DFT results

Task: estimate the r²SCAN result for Ba2SnO3 [P21/c].
Answer: mean atomic volume 21.1 Å^3/atom